Crystal & Case & Functional & Remark & Initial-state contribution to the O 1s binding energy shift from the average over O atoms in the defect-free film [eV] & Initial-state ΔBE(O 1s) vs. the same atom without the defect [eV] \\
\hline
a-InGaZnO₄ (low density, 5.24 g/cc) & O atom (bonded to 2 Ga and 2 Zn; 3.57 Å from the defect) at interstitial H (charge +1; as a hydroxyl; nearest metals Zn at 2.7 Å, Zn at 2.7 Å, Zn at 2.7 Å, Zn at 3.5 Å and In at 3.8 Å) & r²SCAN & not checked against measurements; a learned potential made the glass; without the cell's charged background, about 0.2 eV higher per unit of positive charge; with the core hole its sign may differ & -0.22 & 0.15 \\